| compound | space group | system | method | remark | result |
|---|---|---|---|---|---|
| C at the asymmetric 33.6° grain boundary (-2 -13 5)/(-3 -3 2) (Σ33) in bcc Mo | - | lowest arrangement found, 2.86 solute atoms per nm² | r2SCAN | not checked against measurements; a lower structure may exist | per-solute average segregation energy vs. the ground-state site in bulk Mo, negative if bound -2.34 eV |
| gaseous tetrakis(ethylmethylamido)titanium (Ti(NEtMe)4) | - | N atom (bonded to 2 C and Ti; one of 4 alike), isolated molecule | HSE06 ΔSCF on r²SCAN+rVV10 geometries | - | N 1s photoelectron peak position on a vacuum-referenced binding-energy scale calibrated with one experimental line 402.66 eV; N 1s core-level shift with respect to N bound to 3 H atoms in gaseous NH3 -2.86 eV |
| gaseous Ta(CF3)Cl4 | - | name: tetrachloro(trifluoromethyl)tantalum | ωB97M-V without VV10//ωB97X-D3(BJ) | - | permanent dipole moment 2.00 D |
| dipolar dissociation (DD) channel e⁻ + CuCl(NH3) → Cl⁻ + [Cu(NH3)]⁺ + e⁻ (gas phase) | - | - | r²SCAN-D4//ωB97X-D3(BJ) | not checked against measurements | thermodynamic threshold energy at 0 K 7.52 eV |
| gaseous SiCl2(OSiMe3)⁺ | - | cation of: dichloro(trimethylsiloxo)silicon | ωB97M-V//ωB97X-D3(BJ) | - | spin multiplicity of the lowest electronic state 1 |
| zinc-blende gallium(III) arsenide | F-43m | substitutional Hf on the Ga site, charge +1, no free-carrier scattering, 1e20 defects/cm³ | PBEsol (partly with r²SCAN force constants) + T-matrix and Boltzmann transport | the same calculation in r2SCAN missed its lab check on dopants that give free carriers; from a small supercell, whose images affect the defect strongly | average phonon-defect scattering rate at 0.5 THz due to the mass difference only 0.037 ns⁻¹; average phonon-defect scattering rate at 1 THz due to the mass difference only 1.1 ns⁻¹; average phonon-defect scattering rate at 1.5 THz due to the mass difference only 32 ns⁻¹; average phonon-defect scattering rate at 2 THz due to the mass difference only 39 ns⁻¹; average phonon-defect scattering rate at 3 THz due to the mass difference only 20 ns⁻¹; average phonon-defect scattering rate at 4 THz due to the mass difference only 11 ns⁻¹ |
| Σ3 (112)[1-10] symmetric tilt grain boundary in fcc Al | - | - | PBEsol + Landauer transport | the same calculation in r2SCAN missed its lab check | area-specific resistance 0.297 fΩ m²; ⟨R⟩, average electron reflection probability 30.8 %; area-normalised Landauer conductance, G/A 1.036 ×10¹⁵ S/m² |
| interstitial C at the RhAl(110)/O-terminated α-quartz SiO2(0001) interface | - | one solute atom per 1.25 nm², matched at 10:6 surface cells, rotated by 0°, SiO2 strained by 0.9% and -1.1% | r2SCAN | this method missed its lab check; an idealized interface, with no sites tried inside the SiO2; the partner has distorted; the conductor would break within itself first; the fracture surfaces are metastable; the bare oxygen-rich face may have a lower form | free-surface minus interface segregation energy per solute atom (Rice-Wang, negative = embrittling), with the solute on the RhAl fracture surface 0.28 eV; areal change in work of separation caused by the solute (negative if embrittling), solute on the RhAl fracture surface 0.04 J/m^2 |
| the gas-phase dissociative electron attachment e⁻ + TiCl3(OSiMe3) → TiCl3⁻ + OSiMe3 | - | - | B2GP-PLYP-D3(BJ)//ωB97X-D3(BJ) | not checked against measurements | thermodynamic threshold energy at 0 K 3.12 eV |
| CHNH(ads) → HCN(ads) + H(ads) on Si-terminated NiSi2(111) | - | - | optB88-vdW//rev-vdW-DF2 | not checked against measurements | reaction energy at infinite separation of the adsorbed species 0.28 eV |
| 4H-silicon carbide | P63mc | F-vacancy pair (F_i–Va_Si), 4H polytype, charge -1, spin 1, on the hexagonal site of Si, about Cs symmetry, nucleus: Si with 4 C at 1.82 to 1.90 Å, 1.82 Å from the atom with the most spin | DD-PBE0 on HSE06 geometries | - | atomic spin population (Voronoi partitioning) 0.009 electrons |
| an extra O atom in amorphous W2C | - | in one cell, at the highest saddle of the easiest endless path, with nearby atoms W 1.97, W 2.02, C 2.15, W 2.19, W 2.37 Å away, without zero-point energy | r2SCAN | not checked against measurements; an unconverged hop may be higher; for H in metallic glasses such barriers are mostly above the measured ones; a learned potential made the glass | permeation activation energy (per atom, referenced to gas-phase triplet O2) -0.07 eV; energy barrier to diffusion E_diff 2.09 eV |
| the gas-phase dissociation InCpCl2 → InCpCl + Cl | - | - | ωB97M-V//ωB97X-D3(BJ) | not checked against measurements | 0 K bond dissociation energy 3.69 eV |
| gallium(III) phosphide | F-43m | (110) antiphase boundary, after sliding sideways from the ideal structure, under 2% compressive biaxial strain in the plane | HSE06 on r²SCAN geometries | not checked against measurements | fault energy per unit area 619 mJ/m² |
| aqueous-phase scission of the gallium–nitrogen bond in Ga(OH)2(H2O)-NHGa(OH)2(H2O) (a molecular model for GaN) by the HF2⁻ ion | - | 3 further explicit waters, etchant at 1 mol/L, a path on which the metal first binds the new group | B3LYP-D4/C-PCM | this method missed its lab check; the metal has fewer neighbors than in many solids, so may react far more easily than its film; the metal may hold too few waters; ωB97M-V's barriers on metals are below measured ones; forms with a further bridge, which can be much lower, were left out | Gibbs free energy increase at 25 °C between the two points that define the ωB97M-V barrier 57.8 kJ/mol |
| Ni(dmap)2 adsorbed on Ni(111) | - | dmap: 1-dimethylamino-2-propoxide | detailed balance with unit sticking on optB88-vdW//rev-vdW-DF2 | the same calculation in rev-vdW-DF2 missed its lab check on binding energies | log10 of the thermal desorption rate constant k_des in s⁻¹ at 200 °C -8.7; log10 of the thermal desorption rate constant k_des in s⁻¹ at 300 °C -4.0; log10 of the thermal desorption rate constant k_des in s⁻¹ at 400 °C -0.8 |